Simulation summary

crystal	symmetry	case	theory	remark	result
amorphous phase of In-Ga-Zn-O with 1:3:6 cation stoichiometry	-	O atom (bonded to 1 In and 2 Zn; to 2 In and 2 Zn without the defect; 3.92 Å from the defect) at interstitial H (charge -1; as a hydroxyl; nearest metals Zn at 2.4 Å, Zn at 2.7 Å, In at 2.7 Å, In at 2.7 Å and In at 2.8 Å)	HSE06 on r2SCAN geometries	such values missed their lab check; a learned potential made the glass; metals trap two of the electrons, and in HSE06 such forms are almost never as stable as charge +1; includes a lasting rearrangement of the glass	¹⁷O quadrupolar coupling constant C_Q 4.52 MHz
amorphous InGaZnO4 of low density (5.24 g/cm³)	-	metal atom (of those within 4 Å) whose 1s level changes most at interstitial H (charge +1)	HSE06 ΔSCF on r2SCAN geometries	not checked against measurements; a learned potential made the glass; without the cell's charged background, about 0.2 eV higher per unit of positive charge; some sites include a lasting rearrangement of the glass	Zn 2p BE shift vs. the defect-free film's Zn mean (average of the 4 sites with 3 O as bonded neighbors) 0.63 eV; Zn 2p BE shift vs. the defect-free film's Zn mean (average of the 10 sites with 4 O as bonded neighbors) 0.29 eV
orthorhombic TaNiB	Cmcm	geometry optimized at the r²SCAN level, axis convention c < a < b	r2SCAN+SOC	-	specific Sharvin conductance, (111) plane 0.501 ×10¹⁵ S/m²
gas-phase reaction Mo(O)H4 → Mo(O)H3 + H	-	-	r2SCAN-D4//PBE0-D3(BJ)	not checked against measurements; a structure keeps a stray imaginary mode	bond dissociation enthalpy (BDE) at 298 K 259.3 kJ mol⁻¹
Ta	Im-3m	free-standing 0.83 nm diameter [110] nanowire, 14 atoms per repeat	PBEsol on rescaled r2SCAN geometries	functionals differ widely on its moments	maximum magnetic moment per atomic site 0.00 μB
reaction MoF6(g) + 7 SiH2I2(g) → MoSi2(s) + 3/2 SiF4(g) + 7/2 SiI4(g) + 7 H2(g)	-	-	r2SCAN+rVV10//rev-vdW-DF2	this method missed its lab check, putting depositions too far uphill	electronic energy of reaction -8.42 eV; reaction free energy at 200 °C with each gas at 1 bar -9.90 eV; reaction free energy at 300 °C with each gas at 1 bar -10.17 eV; reaction free energy at 400 °C with each gas at 1 bar -10.46 eV
an isolated pair of neutral K and Ir atoms	-	lowest electronic state found, relative to the separate atoms	scalar-relativistic MP2	not checked against measurements	interatomic potential at 0.9 Å 225.0 eV
Si3Ge:Ga (P-4m2, 4.17% of Si sites, [Ga] = 1.5×10²¹ cm⁻³)	-	ordered alloy, periodic array of neutral dopants, site beside 2 Si and 2 Ge, at the undoped r2SCAN lattice, site symmetry mm2, no spin-orbit coupling	LAK on r2SCAN geometries	not checked against measurements; another form is close in energy, and other methods may prefer it	Fermi level position below the VBM in a rigid-band model of the undoped host with the same number of holes 0.422 eV; g(E_F) of the undoped host in the rigid-band model at equal hole concentration 6e+21 per eV per cm³
polar o-HfO2 with 12.5% of the cations replaced by Te	-	zero pressure, one Hf28Te4O64 SQS	r2SCAN+rVV10	-	CN_eff(Te) 4.7; average bond distance of Te to its bonded neighbors 2.071 angstrom; CN_eff(Hf) 6.8; average bond distance of Hf to its bonded neighbors 2.135 angstrom; CN_eff(O) 3.3; average bond distance of O to its bonded neighbors 2.128 angstrom
IrAl	Pm-3m	randomly placed Cu atoms on Al sites, 2.8 per 100 lattice sites, or 6% of the Al sites, atoms at rest, averaged over directions	r2SCAN + Kubo-Greenwood on PBEsol geometries	not checked against measurements; the extrapolation to zero broadening is over 20% unsure; spin-orbit coupling, which is left out, would probably raise it	electrical resistivity in the T → 0 limit 15.7 μΩ cm; ρ_res/c (c = defect concentration) 5.5 μΩ cm per % of sites
elementary step RuF2* + * → RuF* + F* on RuAl(100) with Al termination	-	-	harmonic transition-state theory on r2SCAN+rVV10//rev-vdW-DF2	the same calculation in rev-vdW-DF2 missed its lab check on barriers; the barrier may be too low, as DFT didn't follow the whole path; an earlier saddle may be higher	base-10 logarithm of the forward reaction rate constant in s⁻¹ at 200 °C 10.6; base-10 logarithm of the forward reaction rate constant in s⁻¹ at 300 °C 11.1; base-10 logarithm of the forward reaction rate constant in s⁻¹ at 400 °C 11.4; 300 °C reverse rate constant per site at unit coverages, log10(k/s⁻¹) 9.8
anatase TiO2 with 4 interstitial H and 1 Ti vacancy in 16 formula units	-	energetically most favorable arrangement found, stress-free (P-4), referred to the ideal anatase cell with a ≤ b	DFT (PBEsol)	the same calculation in PBEsol on the r2SCAN+rVV10 structure missed its lab check	high-frequency dielectric constant along a 6.59; clamped-ion permittivity along the b axis 6.59; electronic (ion-clamped) permittivity along c 5.77
the reaction Ru(C2H5)Cp(CO)2* → RuCp(CO)2* + C2H5* on Ru(0001) precovered with 10.1 H per nm²	-	1.59 nm² cell	harmonic transition-state theory on optB88-vdW//rev-vdW-DF2	the same calculation in rev-vdW-DF2 missed its lab check on clean surfaces' barriers; the search may have missed a lower arrangement of the layer; may be too fast, as any rise to the separated fragments isn't counted	base-10 logarithm of the forward reaction rate constant in s⁻¹ at 200 °C 7.5; base-10 logarithm of the forward reaction rate constant in s⁻¹ at 300 °C 8.5; base-10 logarithm of the forward reaction rate constant in s⁻¹ at 400 °C 9.2; log10 of the reactive sticking probability at 300 °C, assuming no blocking by the layer 0.0
AlCl3/monolayer MoSe2, freestanding	-	adsorbed as the whole molecule, 0.66 per square nanometre	RPBE-D3//r2SCAN+rVV10	not checked against measurements; counts from the monomer, though the vapour can be largely dimers	E_slab+ads − E_slab − E_ads,free -0.85 eV
clean W(110) surface	-	reaction [CH3O3S]* + Mo(CO)6 → [CH3O3S]Mo(CO)5* + CO at a full inhibitor layer of methanesulfonic acid (bound by MeSO3H → CH3SO3* + ½ H2; 6.1 per nm²), less one molecule per cell,, supercell area 1.48 nm², p_gas = 10 Pa	transition-state theory on r2SCAN+rVV10	not checked against measurements; with estimated vibrations	log10 of the net rate per site in s⁻¹ at 150 °C, ignoring competing reactions -13.6; log10 of the net rate per site in s⁻¹ at 250 °C, ignoring competing reactions -11.5; log10 of the net rate per site in s⁻¹ at 350 °C, ignoring competing reactions -10.0
amorphous HfO2 with 6.7 OH per 100 Å² of surface	-	reaction OH* + Si(nBu)(OH)3 → C4H11O3Si* + H2O (Si(nBu)(OH)3 = butyltrihydroxysilane), supercell area 1.19 nm², p_gas = 10 Pa	transition-state theory on rev-vdW-DF2//r2SCAN+rVV10	this method missed its lab check on sticking probabilities; a lower path may exist; one patch of a glass that a learned potential made; with estimated vibrations	Arrhenius activation energy of the reaction from the adsorbed state at 250 °C 0.41 eV; log10 of the rate constant from the adsorbed state in s⁻¹ at 250 °C 8.8; log10 k_r (reverse reaction, k_r in s⁻¹) at 250 °C 8.0; lg of the reactive collision probability at the surface at 250 °C 0.0
Pca2_1-phase ZrO2(110)	-	polar axis c, with water at a chemical potential of -1.5 eV from a free molecule's energy at 0 K, lowest termination found	r2SCAN+rVV10	not checked against measurements	water coverage 5.4 H2O per nm²
Nd-substituted polar orthorhombic Hf0.5Zr0.5O2 with Nd on 18.8% of cation sites and 4.69% of the O sites vacant to compensate it	-	zero pressure, one Hf13Zr13Nd6O61 SQS	r2SCAN+rVV10	the polar phase is strongly distorted	cell volume per cation 35.02 Å³; mean polar shift of the anions from ideal fluorite positions 0.162 angstrom
peroxy linkage formed by self-trapped holes (charge state +2) in an amorphous oxide of In and Zn in the atomic ratio 5:1	-	charge +2, as a peroxide ion, with O bonded to Zn at 2.12 Å, In at 2.29 Å, and O bonded to Zn at 2.06 Å, In at 2.17 Å, Zn at 2.49 Å	r2SCAN meta-GGA	a learned potential made the glass; the holes would rather be in the valence band	O–O bond length 1.515 angstrom; highest harmonic LVM wavenumber of the defect in a rigid host 790 1/cm; average Bader charge of those O atoms -0.72 e
interstitial O near the interface of amorphous Al2O3 on amorphous InGaZn4O7	-	1.4 Å into the amorphous Al2O3 from interface 2, bonded to 2 Al + 1 In at charge +1, bonded to 2 Al + 1 In at charge -2	HSE06 hybrid DFT	one site in one model; the glass itself may hold the carrier; the defect moves or rebonds away from this site; this method missed its lab check	thermodynamic transition level ε(+1/0) relative to the valence band maximum of amorphous InGaZn4O7 0.85 eV; depth of the (+1/0) defect level below the conduction band edge of amorphous InGaZn4O7 1.62 eV; thermodynamic transition level ε(+1/0) relative to the valence band maximum of amorphous Al2O3 0.87 eV; depth of the (+1/0) defect level below the conduction band edge of amorphous Al2O3 4.57 eV
polar orthorhombic (Pca21) HfO2 with Mo on 12.5% of the cation sites and compensating vacancies on 6.25% of the cation sites	-	stress-free, one quasi-random Hf26Mo4O64 cell, single domain, axis 1 the long one and 3 along the polarization as counted from fluorite	DFT (PBEsol)	not checked against measurements; functionals disagree widely	film piezoelectric modulus d33,f under substrate clamping, along c -6.36 pm/V
OH/H-terminated Si(100)-(2×1) (one of each per dimer, all OH on the same side of the dimer row)	-	O atom (in C2H4O2; bonded to C, and to Si of the surface) of reacted acetic acid (inserted into a surface Si-Si bond), adsorbate coverage of 0.85 per nm²	r2SCAN ΔSCF on r2SCAN+rVV10 geometries	not checked against measurements; other products may be lower	O 1s XPS chemical shift referenced to the O atom bonded to C in the free AcOH molecule -2.00 eV; O 1s initial-state shift vs. C-bound O in AcOH(g) 0.64 eV; final-state contribution to the O 1s core-level shift relative to O bonded to C in gas-phase AcOH -2.64 eV
fourth transition state in the aqueous cleavage of the Si-O bond of SiF3-OSi(OH)3 (a cluster model of SiO2) by H3PO4 with H3O⁺	-	3 further explicit waters, etchant at 1 mol/L, its parts already together, associative path; at this point: Si-O breaks	ωB97M-V/SMD//B3LYP-D4	-	Si-O Wiberg bond order (bond to the leaving group) 0.04; net atomic charge of the silicon centre from intrinsic atomic orbitals 2.03 e; q_IAO(leaving O) -0.90 e
H2 on clean Cu(111)	-	adsorbed as the whole molecule, 1.14 per square nanometre	r2SCAN+rVV10	at best metastable, as a reacted form is lower in r2SCAN+rVV10	net Bader charge of the adsorbate -0.02 e; ΔΦ_ads -0.06 eV
CH3CH(CH2)CH3 transfer from adsorbed Ti(CH3CH(CH2)CH3)Br3 to the Al-terminated Al3Ti(110) surface to leave adsorbed TiBr3	-	-	harmonic transition-state theory on RPBE//rev-vdW-DF2	the program warned about an electronic state	300 °C reverse rate constant per site at unit coverages, log10(k/s⁻¹) 6.6
NH2/H-terminated AlN(10-10) (one NH2 on each surface Al, one H on each surface N)	-	band of the bend of NH bonded to three Al (the lower in wavenumber of 2 such; one mode per cell) at the reacting site before the step N-H* + MoO2Cl2 → N-MoO2Cl* + HCl, cell covering 0.9 square nanometres	rev-vdW-DF2	not checked against measurements	infrared intensity I_⊥ (per cell, field perpendicular to the surface plane) 0.0 km/mol
surface reaction C2H5(ads) → C2H4(ads) + H(ads) on the Mo/N-terminated (001) plane of β-Mo2N	-	-	rev-vdW-DF2	this method missed its lab check	activation energy from the adsorbed reactant 0.40 eV
dissociation of adsorbed I2 into 2 I adatoms on the Si-terminated NbSi2(10-12) surface	-	-	harmonic transition-state theory on optB88-vdW//rev-vdW-DF2	the same calculation in rev-vdW-DF2 missed its lab check on barriers; the saddle is mainly another motion than the bond's breaking	base-10 logarithm of the forward reaction rate constant in s⁻¹ at 200 °C 11.9; base-10 logarithm of the forward reaction rate constant in s⁻¹ at 300 °C 11.9; base-10 logarithm of the forward reaction rate constant in s⁻¹ at 400 °C 11.9; 300 °C reverse rate constant per site at unit coverages, log10(k/s⁻¹) -10.2; log10 of the reactive uptake coefficient per gas-surface collision at T = 300 °C 0.0
tetragonal tantalum trialuminide	I4/mmm	carbon displaced off-center from the tantalum lattice site, Al3Ti-type structure	r2SCAN + defect scattering theory	not checked against measurements; only the initial slope, as a whole at.% may add far less; a host atom left its site as it relaxed; spin-orbit coupling would change it; another form has nearly the same energy	orientationally averaged specific residual resistivity (dilute limit) 173 μΩ cm per at.%; Δρ_0,a/c in the dilute limit 185 μΩ cm per at.%; residual resistivity increase per at.% of defects along [001], dilute limit 149 μΩ cm per at.%
NbRh	P2/m	-	r2SCAN meta-GGA	not checked against measurements; the lattice has imaginary phonons at 295 K in one or more functionals	specific Sharvin conductance, (001) plane 0.756 ×10¹⁵ S/m²; specific Sharvin conductance, (100) plane 1.01 ×10¹⁵ S/m²; specific Sharvin conductance, (010) plane 1.02 ×10¹⁵ S/m²; specific Sharvin conductance, (110) plane 1.08 ×10¹⁵ S/m²; specific Sharvin conductance, (101) plane 0.886 ×10¹⁵ S/m²; specific Sharvin conductance, (011) plane 1.00 ×10¹⁵ S/m²
SiO2(0001) (α-quartz) with a surface hydroxyl density of 9.7 nm⁻² in the form of geminal silanols	-	etch step (*O)2Si(OH)2 + HF(g) + HF(g) → (*O)2SiF(OH) + HF(g) + H2O(g) (HF replacing OH, with a second HF as the proton's relay), simulation cell with a 1.44 nm² cross-section parallel to the surface	transition-state theory on HSE06-D3(BJ)//r2SCAN+rVV10	r2SCAN+rVV10 missed its lab check on barriers; the products lie above the transition state	log10 of the first-order rate constant in s⁻¹ for reaction of the adsorbed reactant at 25 °C -1.0; log10 of the first-order rate constant in s⁻¹ for reaction of the adsorbed reactant at 250 °C 4.3; log10 of the first-order rate constant in s⁻¹ for reaction of the adsorbed reactant at 600 °C 7.1
an isolated pair of neutral Li and Sc atoms	-	lowest electronic state found, relative to the separate atoms	scalar-relativistic CCSD(T)	not checked against measurements	interatomic potential at 0.3 Å 682.9 eV; interatomic potential at 0.35 Å 474.3 eV; interatomic potential at 0.4 Å 339.0 eV; interatomic potential at 0.45 Å 249.6 eV; interatomic potential at 0.5 Å 189.2 eV; interatomic potential at 0.6 Å 116.5 eV